[r2SCAN meta-GGA] HfSnGe₄Si₂O₁₆ (space group Cm): V/N = 10 Å³/atom
[MACE-MPA-0 (machine-learned potential)] ilmenite-type MgGeO3 (space group R-3), (11-20) surface, 9.8 Å film: surface formation energy = 1.3 J m-2
[DFT (PBEsol)] ordered Mg₀.₂₅Zn₀.₇₅O (11-20) (space group R3m), 8.1 Å thick film: conduction band minimum below the vacuum level = 4.2 eV
[PBE+D3(BJ)] In5GaAl3Sb3As6 (space group P31m) (remark: doubtful: it includes the strain energy of another functional's geometry): enthalpy of formation = -0.2 eV/atom
[DFT (PBE)] B2 ruthenium aluminide (space group Pm-3m): DOS near EF (about ±0.2 eV) = 0.807 states/eV per atom, mean magnitude of the group velocity on the Fermi surface = 5.469 10⁵ m/s
[DFT (PBEsol)] TaWMoAs3 (space group Pm): DOS near EF (about ±0.4 eV) = 0.462 states/eV per atom
[r2SCAN meta-GGA] TiTa₃C₄ (space group Pmmm), Sc_Ta defect (site 2 of 2), 1 of 12 replaced (remark: doubtful): energy of substitution = -0.7 eV
[r2SCAN meta-GGA] B20 osmium monosilicide (001), 9.5 Å thick film (remark: doubtful: it includes the strain energy of another functional's geometry): surface formation energy = 2.9 J m-2